Calculated properties

LiBa$_{2}$AgP$_{2}$ [P$\bar{6}$m2, No. 187]
functional: PBEsol
ΔH$_{f}$: -0.86 eV per atom

TaNi$_{5}$ [Cmmm, No. 65]
functional: vdW-DF-cx
remark: doubtful: it includes the strain energy of another functional's geometry
ΔH$_{f}$: -0.25 eV per atom

BaZrN$_{2}$ [P4/nmm, No. 129]
functional: PET-OMAD-S (machine-learned potential)
ΔH$_{f}$: -1.42 eV per atom

Li$_{3}$SeO$_{4}$F [P$\bar{4}$3m, No. 215]
functional: PBEsol
ΔH$_{f}$: -1.72 eV per atom

In2SbBi [P-4m2]
functional: r2SCAN+D3(BJ)
ΔH$_{f}$: -0.12 eV per atom

BaLaIr2Ge6 [Amm2]
functional: MACE-MPA-0 (machine-learned potential)
ΔH$_{f}$: -0.61 eV per atom

PbCdSnS$_{3}$ [P3m1, No. 156]
functional: PBEsol
ΔH$_{f}$: -0.52 eV per atom

MgBe4SSe4 [I-4m2]
functional: HSE06
ΔH$_{f}$: -1.03 eV per atom

TiSi$_{3}$C$_{4}$ [Amm2, No. 38]
functional: PBEsol
ΔH$_{f}$: -0.13 eV per atom

AgAuCd2Ga2Te6 [P1]
functional: SOGGA
ΔH$_{f}$: -0.20 eV per atom

Ba2TlTaO6 [Fm-3m]
functional: SCAN
ΔH$_{f}$: -2.70 eV per atom

Sr$_{2}$YScPt$_{4}$Zn$_{2}$ [C222, No. 21]
functional: AM05
ΔH$_{f}$: -0.79 eV per atom